First-principles data

bare (111)-oriented iridium surface, surface Ir atom (bonded to 9 Ir, and to O of the adsorbate; 0.1 Å above the adsorbate-free surface's top heavy atom; one of 3 alike) beside intact adsorbed RuO4, adsorption density 0.98 nm⁻² / r2SCAN on r2SCAN+rVV10 geometries (remark: at best metastable, as a reacted form is lower) / Ir Bader charge (ground state) 0.31 e / net Bader charge of the core-ionized iridium atom, core-hole charge included 0.13 e / full span of initial-state Ir 4f7/2 XPS shifts within the set of like atoms (highest − lowest) 0.13 eV